DFT results

[HSE06 + SOC] KAlTe2 (I4/mcm), electrons: thermoelectric power (TEP) at 300 K with doping of 1e+18 per cubic centimetre = -352 μV/K, thermoelectric power (TEP) at 300 K with doping of 1e+19 per cubic centimetre = -168 μV/K, thermoelectric power (TEP) at 300 K with doping of 1e+20 per cubic centimetre = -53 μV/K
[r2SCAN + SOC] Sr4PtO6 (R-3c), holes (remark: The holes are so heavy that they may hop rather than move in bands, which the calculation assumes): thermoelectric power (TEP) at 300 K with doping of 1e+18 per cubic centimetre = 760 μV/K, thermoelectric power (TEP) at 300 K with doping of 1e+19 per cubic centimetre = 562 μV/K, thermoelectric power (TEP) at 300 K with doping of 1e+20 per cubic centimetre = 363 μV/K, thermoelectric power (TEP) at 300 K with doping of 1e+21 per cubic centimetre = 160 μV/K
[r2SCAN + SOC] LaGaF6 (Fm-3m), electron carriers (remark: The electrons are so heavy that they may hop rather than move in bands, which the calculation assumes): thermoelectric power (TEP) at 300 K with doping of 1e+18 per cubic centimetre = -810 μV/K, thermoelectric power (TEP) at 300 K with doping of 1e+19 per cubic centimetre = -612 μV/K, thermoelectric power (TEP) at 300 K with doping of 1e+20 per cubic centimetre = -413 μV/K, thermoelectric power (TEP) at 300 K with doping of 1e+21 per cubic centimetre = -210 μV/K
[r2SCAN + SOC] Pd(SO4)2 (C2/m), electron carriers (remark: The undoped crystal's own electrons and holes change the coefficient by 10 μV/K or more up to 10¹⁸ per cm³ at 900 K, and the second set's often at heavier doping and lower temperature too. Those values hang on the gap, and on giving electrons and holes the same relaxation time. r2SCAN usually makes a gap too narrow. HSE06 gives these bands a gap of 2.83 eV): thermoelectric power (TEP) at 300 K with doping of 1e+18 per cubic centimetre = -657 μV/K, thermoelectric power (TEP) at 300 K with doping of 1e+19 per cubic centimetre = -460 μV/K, thermoelectric power (TEP) at 300 K with doping of 1e+20 per cubic centimetre = -266 μV/K, thermoelectric power (TEP) at 300 K with doping of 1e+21 per cubic centimetre = -106 μV/K
[HSE06 + SOC] AgZnInSe3 (Cm), electrons: thermoelectric power (TEP) at 300 K with doping of 1e+18 per cubic centimetre = -216 μV/K, thermoelectric power (TEP) at 300 K with doping of 1e+19 per cubic centimetre = -74 μV/K
[HSE06 + SOC] Be2PN3 (Cmc21), holes: thermoelectric power (TEP) at 300 K with doping of 1e+18 per cubic centimetre = 547 μV/K, thermoelectric power (TEP) at 300 K with doping of 1e+19 per cubic centimetre = 350 μV/K, thermoelectric power (TEP) at 300 K with doping of 1e+20 per cubic centimetre = 168 μV/K, thermoelectric power (TEP) at 300 K with doping of 1e+21 per cubic centimetre = 68 μV/K
[HSE06 + SOC] AlN (R3m), electron carriers: thermoelectric power (TEP) at 300 K with doping of 1e+18 per cubic centimetre = -488 μV/K, thermoelectric power (TEP) at 300 K with doping of 1e+19 per cubic centimetre = -293 μV/K, thermoelectric power (TEP) at 300 K with doping of 1e+20 per cubic centimetre = -120 μV/K, thermoelectric power (TEP) at 300 K with doping of 1e+21 per cubic centimetre = -27 μV/K
[r2SCAN + SOC] Er2NiAs2 (P63/mmc), holes (remark: The undoped crystal's own electrons and holes change the coefficient by 10 μV/K or more up to 10²¹ per cm³ at 300 K, up to 10²¹ at 600 K and up to 10²¹ at 900 K, and the second set's often at heavier doping and lower temperature too. Those values, of which some even have their sign reversed, hang on the overlap, and on giving electrons and holes the same relaxation time. r2SCAN can close a real gap. In the DFT code and without spin-orbit coupling, HSE06 gives these bands no gap): thermoelectric power (TEP) at 300 K with doping of 1e+18 per cubic centimetre = -10 μV/K, thermoelectric power (TEP) at 300 K with doping of 1e+19 per cubic centimetre = -10 μV/K, thermoelectric power (TEP) at 300 K with doping of 1e+20 per cubic centimetre = -8 μV/K, thermoelectric power (TEP) at 300 K with doping of 1e+21 per cubic centimetre = 0 μV/K